[DFT-PBEsol] CsNa2H2F in Immm: hole effective mass (harmonic mean over directions) = 0.973 m_e, G_VRH = 13.54 GPa, Hill-averaged Young's modulus = 33.78 GPa, Poisson's ratio νH in the Hill approximation = 0.247, longitudinal sound speed in the polycrystalline material = 3.654 km/s
[DFT-r2SCAN] B1 Ga1 P2 in Cmmm, #65: hole effective mass (harmonic mean over directions) = 0.345 m_e, G_VRH = 71.99 GPa, Hill-averaged Young's modulus = 176.9 GPa, E_mix (ref. GaP and BP, both P42/mnm) = 153.0 meV per atom, Poisson's ratio νH in the Hill approximation = 0.229, empirically predicted hardness HV = 10.87 GPa